Computed values

formula	method	result
monolayer LaOCl stacked on monolayer MoS2	HSE06 with r²SCAN's spin-orbit shift	computed bandgap of MoS2 2.07 eV; computed bandgap of LaOCl 5.90 eV
MgCl2 on PdS2	HSE06 with r²SCAN's spin-orbit shift	computed bandgap of PdS2 2.21 eV; computed bandgap of MgCl2 7.44 eV